DFT results

When Al4CS2O2 (Cmc21) is calculated with r²SCAN+rVV10 (remark: doubtful: the cell and its end members may not have kept one structure), the energy of mixing from Al4CO4 and Al4CS4 in the Cmc21 structure is 116.6 meV/atom.